Computed values

| compound | symmetry | case | theory | result |
|---|---|---|---|---|
| CaPtAuAl2 | Fmm2, #42 | - | HSE06 hybrid DFT | calculated band gap Eg 0.00 eV |
| EuZn11 | I41/amd, #141 | - | DFT (PBEsol) | second-order elastic constant C13 46.66 GPa; second-order elastic constant C33 174.6 GPa; second-order elastic constant C44 59.92 GPa; largest local magnetic moment (spin contribution) 6.763 μB; Voigt-Reuss-Hill Poisson ratio ν_VRH 0.227 |
| Ag2Cu2Al3 | R3m, #160 | - | DFT (PBEsol) | density of states within about 0.4 eV of the Fermi energy 0.280 states/eV per atom |
| ThSb | Pm-3m | (110) surface, 13.5 Å film | HSE06 hybrid DFT | density of states within about 0.2 eV of the Fermi energy 0.793 states/eV per atom |